DFT results

Task: estimate the optB88-vdW//rev-vdW-DF2 result for the reaction Ir(CH2CHCH2)* → Ir* + CH2CHCH2* on Ir(211) (remark: the same calculation in rev-vdW-DF2 missed its lab check).
Answer: activation barrier relative to the adsorbed reactant 1.07 eV

Q: What does rev-vdW-DF2 give for RhCl(PF3)2(ads) → Rh(PF3)2(ads) + Cl(ads) on Rh(111) at a NH precoverage of 5.7 nm⁻² (surface cell area 1.57 nm²) (remark: this method missed its lab check on clean surfaces' barriers)?
A: The activation barrier relative to the adsorbed reactant is 0.42 eV, the apparent activation energy relative to the gas-phase reactant is -2.69 eV and the transition-state energy relative to that on the clean surface, both referenced to the gas phase is 0.56 eV.

Q: What does RPBE//rev-vdW-DF2 give for cyclo[C(CH2CH3)CH2CH2CH2CH2CH]* → cyclo[C(CH2CH3)CH2CH2CH2CHCH]* + H* on Mo(321)?
A: The activation barrier relative to the adsorbed reactant is 0.33 eV and the apparent activation energy relative to the gas-phase reactant is -0.02 eV.

Task: estimate the optB88-vdW//rev-vdW-DF2 result for the elementary step *SiN → *N + *Si on the Al/Ni-terminated (110) surface of NiAl (remark: the same calculation in rev-vdW-DF2 missed its lab check).
Answer: activation barrier relative to the adsorbed reactant 1.00 eV

Task: estimate the RPBE//rev-vdW-DF2 result for H abstraction from adsorbed cyclo[CH(SiH2)CHCHCHCH] giving adsorbed cyclo[CH(SiH)CHCHCHCH] and adsorbed H on Ni-terminated δ-Ni2Si(100) (b < a < c setting).
Answer: activation barrier relative to the adsorbed reactant 0.21 eV

Q: What does RPBE//rev-vdW-DF2 give for the reaction CHNCH* → HCN* + CH* on Al/Co-terminated CoAl(110)?
A: The activation barrier relative to the adsorbed reactant is 0.40 eV.

Q: What does RPBE//rev-vdW-DF2 give for the reaction Al(Me-amd)(CH3)2* → Al(CH3)2* + Me-amd* on Ni(111) (Me-amd: N,N'-dimethylacetamidinate) (remark: the reactant is unbound in this method, so this means little)?
A: The activation barrier relative to the adsorbed reactant is 0.45 eV.

Q: What does rev-vdW-DF2 give for the reaction Si3H8* → SiH3SiH2* + SiH3* on Si-terminated CoSi2(111) (remark: this method missed its lab check; an adsorbed state has a lower form, perhaps behind a barrier)?
A: The activation barrier relative to the adsorbed reactant is 0.76 eV.

Task: estimate the rev-vdW-DF2 result for the reaction Ti(N(CH3)2)(NH3)* → Ti(NH3)* + N(CH3)2* on N/Ti-terminated TiN(100) (remark: this method missed its lab check; only an estimate, as no saddle converged; the top lies below the separated reactants or products).
Answer: activation barrier relative to the adsorbed reactant 1.04 eV

Q: What does rev-vdW-DF2 give for TiCl3* → TiCl2* + Cl* on Si-terminated C54-TiSi2(111) (13.2 preadsorbed Si/nm²) (surface cell area 1.36 nm²) (remark: this method missed its lab check on clean surfaces' barriers; the search may have missed a lower arrangement of the layer)?
A: The activation barrier relative to the adsorbed reactant is 0.74 eV.

Q: What does rev-vdW-DF2 give for the reaction Co(CH3C(O)CHC(CH2)O)(acac)2* → Co(acac)2* + CH3C(O)CHC(CH2)O* on Co/Si-terminated CoSi(100) (acac: acetylacetonate) (remark: this method missed its lab check; the barrier may be too low, as DFT didn't follow the whole path; the barrier may be far too high, as the path may not begin at the reactant's lowest pose)?
A: The activation barrier relative to the adsorbed reactant is 0.86 eV.

Task: estimate the optB88-vdW//rev-vdW-DF2 result for the reaction Ru(Me-amd)(CO)* → Ru(Me-amd)* + CO* on Ru/Si-terminated CsCl-type RuSi(110) (Me-amd: N,N'-dimethylacetamidinate) (remark: the same calculation in rev-vdW-DF2 missed its lab check).
Answer: activation barrier relative to the adsorbed reactant 0.95 eV

Task: estimate the RPBE//rev-vdW-DF2 result for the reaction Si2H6* → SiH3SiH2* + H* on Si-terminated TiSi(210) (axes b < c < a) (remark: an adsorbate has partly split; the barrier may be far too high, as the path may not begin at the reactant's lowest pose).
Answer: activation barrier relative to the adsorbed reactant 0.49 eV

Q: What does r2SCAN+rVV10//rev-vdW-DF2 give for AlClI* dissociation to AlI* + Cl* on the Al3Sc(111) surface exposing both Al and Sc (remark: the same calculation in rev-vdW-DF2 missed its lab check)?
A: The activation barrier relative to the adsorbed reactant is 0.23 eV.

Task: estimate the rev-vdW-DF2 result for the elementary step CH3C* → CH3* + C* on the Mo/N termination of β-Mo2N(001) (remark: this method missed its lab check).
Answer: activation barrier relative to the adsorbed reactant 0.78 eV

Task: estimate the rev-vdW-DF2 result for ligand dissociation RuO(acac)* → acac* + RuO* on the (10-15) facet of Ru (acac: acetylacetonate) (remark: this method missed its lab check).
Answer: activation barrier relative to the adsorbed reactant 0.93 eV